Simulation summary

Sc4W3S (space group Cmmm) | PBEsol | density of states within about 0.2 eV of the Fermi energy 0.835 states/eV per atom
ordered AlP0.5As0.5 (space group R3m), (10-10) in-plane biaxial strain of -2.4%, no out-of-plane cell relaxation | mBEEF | E(ε) − E(0) 17.17 meV atom⁻¹ | mean in-plane stress (negative in compression) -5.480 GPa
ScB4P5 (space group I-4) | HSE06 | calculated minimum direct energy gap 2.368 eV | mh* (harmonic average over directions) 0.616 m0
SrMg5Ge2O (space group Cm) | PBEsol | mass density 3.463 g/cc | average nearest-neighbor distance ⟨dNN⟩ 2.324 Å | cell length a 11.21 Å | lattice parameter b 6.142 Å | lattice parameter c 5.206 Å | interaxial angle β in the conventional cell 97.62 °
NpB2Si (space group R-3m) | PBEsol+SOC | density of states within about 0.4 eV of the Fermi energy 1.306 states/eV per atom | max. atomic spin moment ms 2.852 Bohr magnetons | magnitude of the largest atomic orbital magnetic moment 2.814 Bohr magnetons
Sn2ZnSSe2 (space group Cmc21) | r2SCAN | mass density 4.820 g/cc | average nearest-neighbor distance ⟨dNN⟩ 2.483 Å | cell length a 17.00 Å | lattice parameter b 6.404 Å | lattice parameter c 6.239 Å | average Sn-site bond length (4 nearest neighbors) 2.910 Å
Cu6Si (space group R-3m) | HISS+SOC | cell volume per atom 11.9 A^3/atom
Ba4W2SO7 (space group C2/m) | PET-MAD-S 1.6 (machine-learned potential) | cell volume per atom 16.8 A^3/atom